Crystal; Symmetry; Functional; Result
YScNi2Al4; Amm2; DFT (r2SCAN); "interband imaginary permittivity ε″ at 3 eV 11; interband imaginary permittivity ε″ at 5 eV 10"
K3AgPu2Se6; C2/m, no. 12; r2SCAN+rVV10; "average QTAIM atomic volume of K 21.2 Å3; average QTAIM atomic volume of Ag 21.2 Å3; average QTAIM atomic volume of Pu 20.1 Å3; average QTAIM atomic volume of Se 36.0 Å3"
SrCuNiF6; C2, no. 5; r2SCAN+U; calculated band-gap energy 1.30 eV
CaCoF4; I4/mcm; r2SCAN+U; magnetic moment 0.00 Bohr magnetons per atom
BaPdSnSb; Cmcm, no. 63; r2SCAN+rVV10; "energy width ΔE of the hyperbolic window 0.00 eV; average interband dielectric loss factor ε″ over the 800–2500 nm band 27"
Sr3Ag2In3; Cmcm, no. 63; DFT (r2SCAN); cell volume per atom 29.6 Å³ per atom
Zr7Bi2; P-62m; DFT (r2SCAN); "single-crystal elastic constant C11 147 GPa; single-crystal elastic constant C12 92.7 GPa; single-crystal elastic constant C13 70.1 GPa; single-crystal elastic constant C33 111 GPa; single-crystal elastic constant C44 58.4 GPa"
Sc3Ni4Zn; R-3m; DFT (r2SCAN); "Zn-site Vzz 0.17 ×10²¹ V/m²; EFG asymmetry parameter η at the Zn site 0.00; size of the Zn NMR quadrupolar coupling CQ 0.511 MHz; frequency of the uppermost Zn NQR line 0.153 MHz"